Calculated properties

| Crystal | Symmetry | Functional | Result | expt. |
|---|---|---|---|---|
| O4 Rb1 Sc1 Sn1 | Pm, no. 6 | r²SCAN | D_calc 4.46 g/cm³; energy above the convex hull of competing phases 39 meV atom⁻¹; atomisation energy per atom 5.28 eV atom⁻¹ | - |
| Al1 Bi1 S3 | Ama2, no. 40 | r2SCAN+rVV10 | D_calc 4.30 g/cm³; energy above the convex hull of competing phases 50 meV atom⁻¹; atomisation energy per atom 3.91 eV atom⁻¹ | - |
| cubic titanium(IV) carbide | - | GGA-PBEsol | D_calc 5.03 g/cm³; energy above the convex hull of competing phases -43 meV atom⁻¹; density of states at the Fermi energy 0.14 per eV per atom | density = 4.95 g/cm³ (theoretical density) |
| Co3 Ni4 Zr2 | Fmmm, no. 69 | r²SCAN | D_calc 8.55 g/cm³; energy above the convex hull of competing phases 14 meV atom⁻¹; atomisation energy per atom 5.23 eV atom⁻¹; density of states at the Fermi energy 0.61 per eV per atom | - |
| Cd1 Te5 Zn4 | I-4, no. 82 | r2SCAN+rVV10 | D_calc 5.72 g/cm³; energy above the convex hull of competing phases 3 meV atom⁻¹; atomisation energy per atom 2.57 eV atom⁻¹ | - |
| AgZn3InS5 | P1 | r2SCAN+rVV10 | D_calc 4.54 g/cm³; energy above the convex hull of competing phases 13 meV atom⁻¹; atomisation energy per atom 3.42 eV atom⁻¹ | - |
| AgAsO3 | C2/c | r²SCAN | D_calc 5.36 g/cm³; energy above the convex hull of competing phases 39 meV atom⁻¹; atomisation energy per atom 3.80 eV atom⁻¹ | - |
| Au1 Be8 Cd15 O24 | P1, no. 1 | r²SCAN | D_calc 6.70 g/cm³; energy above the convex hull of competing phases 115 meV atom⁻¹; atomisation energy per atom 4.13 eV atom⁻¹ | - |
| Dy1 F7 Hf1 | P21, no. 4 | r²SCAN | D_calc 5.73 g/cm³; energy above the convex hull of competing phases 15 meV atom⁻¹ | - |
| dysprosium disulfide | P4/nmm, no. 129 | r²SCAN | D_calc 6.40 g/cm³; energy above the convex hull of competing phases 79 meV atom⁻¹; density of states at the Fermi energy 0.13 per eV per atom | DyS2 (tetragonal): density = 6.48 g/cm³ |
| Ag2 O11 Ta4 | R-3c, no. 167 | r²SCAN | D_calc 9.00 g/cm³; energy above the convex hull of competing phases -13 meV atom⁻¹; atomisation energy per atom 6.65 eV atom⁻¹ | - |
| Er1 Na1 S2 | I41/amd, no. 141 | r2SCAN+rVV10 | D_calc 4.96 g/cm³; energy above the convex hull of competing phases 36 meV atom⁻¹ | - |
| Cd1 Mg5 S6 | C2/m, no. 12 | r²SCAN | D_calc 3.26 g/cm³; energy above the convex hull of competing phases 26 meV atom⁻¹; atomisation energy per atom 3.79 eV atom⁻¹ | - |
| Cu16 Ga15 Mn1 S8 Se24 | P1, no. 1 | r²SCAN | D_calc 5.27 g/cm³; energy above the convex hull of competing phases 7 meV atom⁻¹; atomisation energy per atom 3.61 eV atom⁻¹; density of states at the Fermi energy 0.16 per eV per atom | - |
| Ni2 O9 V4 | Cc, no. 9 | r2SCAN+rVV10 | D_calc 5.35 g/cm³; energy above the convex hull of competing phases 21 meV atom⁻¹; atomisation energy per atom 5.99 eV atom⁻¹ | - |
| Ag12 In12 Se36 W1 Zn11 | Cm, no. 8 | r2SCAN+rVV10 | D_calc 5.72 g/cm³; energy above the convex hull of competing phases 74 meV atom⁻¹; atomisation energy per atom 3.22 eV atom⁻¹; density of states at the Fermi energy 0.07 per eV per atom | - |
| Sc3Te | Cmcm | r²SCAN | D_calc 4.59 g/cm³; energy above the convex hull of competing phases 20 meV atom⁻¹; atomisation energy per atom 4.27 eV atom⁻¹; density of states at the Fermi energy 0.73 per eV per atom | - |
| Ca1 O8 V2 Zr1 | I-4m2, no. 119 | r²SCAN | D_calc 3.97 g/cm³; energy above the convex hull of competing phases -11 meV atom⁻¹; atomisation energy per atom 6.39 eV atom⁻¹ | - |
| gallium orthovanadate | Cmcm, no. 63 | r2SCAN+U | D_calc 4.46 g/cm³; energy above the convex hull of competing phases -14 meV atom⁻¹ | - |
| Al1 Cu2 Pr1 | Cmcm, no. 63 | r²SCAN | D_calc 6.35 g/cm³; energy above the convex hull of competing phases 72 meV atom⁻¹; density of states at the Fermi energy 0.78 per eV per atom | - |
| Fe1 Ni1 Si1 | Pnma, no. 62 | GGA-PBEsol | D_calc 7.31 g/cm³; energy above the convex hull of competing phases 65 meV atom⁻¹; density of states at the Fermi energy 0.71 per eV per atom | - |
| Al4 Rh3 | R-3m, no. 166 | r²SCAN | D_calc 6.77 g/cm³; energy above the convex hull of competing phases 64 meV atom⁻¹; atomisation energy per atom 5.36 eV atom⁻¹; density of states at the Fermi energy 0.48 per eV per atom | - |
| sodium metagallate | Pbca, no. 61 | r²SCAN | D_calc 4.00 g/cm³; energy above the convex hull of competing phases 8 meV atom⁻¹; atomisation energy per atom 4.45 eV atom⁻¹ | NaGaO2 (β-NaFeO2 type, Pna21): density = 3.91 g/cm³ |
| Sb4 Sc5 Se1 | Immm, no. 71 | r²SCAN | D_calc 5.37 g/cm³; energy above the convex hull of competing phases 10 meV atom⁻¹; atomisation energy per atom 4.54 eV atom⁻¹; density of states at the Fermi energy 0.26 per eV per atom | - |
| Ca2 Te6 Y3 | C2/m, no. 12 | r2SCAN+rVV10 | D_calc 5.17 g/cm³; energy above the convex hull of competing phases 4 meV atom⁻¹; atomisation energy per atom 4.72 eV atom⁻¹; density of states at the Fermi energy 0.27 per eV per atom | - |
| Ag2BeSiS4 | Pc | r²SCAN | D_calc 4.11 g/cm³; energy above the convex hull of competing phases 6 meV atom⁻¹; atomisation energy per atom 3.90 eV atom⁻¹ | - |
| LiH9C5O2 | P21/c | r2SCAN+rVV10 | D_calc 1.25 g/cm³; energy above the convex hull of competing phases 51 meV atom⁻¹; atomisation energy per atom 4.49 eV atom⁻¹ | - |
| B2 Co5 Mn1 Ti2 | P4/mbm, no. 127 | r²SCAN | D_calc 7.39 g/cm³; energy above the convex hull of competing phases 32 meV atom⁻¹; atomisation energy per atom 5.32 eV atom⁻¹; density of states at the Fermi energy 0.32 per eV per atom | - |
| N4 Sc4 Ti1 | I4/m, no. 87 | r²SCAN | D_calc 4.26 g/cm³; energy above the convex hull of competing phases 69 meV atom⁻¹; atomisation energy per atom 6.32 eV atom⁻¹; density of states at the Fermi energy 0.34 per eV per atom | - |
| N2 Nb1 Y1 | Pnma, no. 62 | r²SCAN | D_calc 6.92 g/cm³; energy above the convex hull of competing phases 40 meV atom⁻¹; atomisation energy per atom 6.64 eV atom⁻¹; density of states at the Fermi energy 0.21 per eV per atom | - |
| O7 Sc2 V2 | C2/m, no. 12 | r2SCAN+U | D_calc 3.60 g/cm³ | - |
| Ce2SiBr2 | R-3m | r2SCAN+D4 | D_calc 4.75 g/cm³; energy above the convex hull of competing phases 5 meV atom⁻¹ | - |